Calculated properties

crystal; symmetry; case; functional; result
bixbyite In₂O₃; -; In-site Cd, charge 0, spin 1/2, on the In site with 6 O at a mean 2.19 Å, about C2 symmetry, nucleus: In with 6 O at 2.13 to 2.23 Å, 2.22 Å from the atom with the most spin, mean of 2 alike; PBEsol on HSE06 geometries; "quadrupole coupling eQVzz/h of ¹¹⁵In 114 MHz; net spin on the atom (in its Voronoi cell) 0.000 electrons"
InGaZnO₄; P2/m; Ga–Li defect pair (Ga_{Zn}–Li_{Zn}), Ga and Zn ordered in rows, charge +1, spin 1/2, about C1 symmetry, nucleus: In with 6 O at 2.15 to 2.26 Å, 3.11 Å from the atom with the most spin; HSE06; "quadrupole coupling eQVzz/h of ¹¹⁵In 206 MHz; field-gradient asymmetry η 0.54; net spin on the atom (in its Voronoi cell) -0.003 electrons; net s spin on the atom (in its PAW sphere) -0.001 electrons; net p spin on the atom (in its PAW sphere) -0.002 electrons"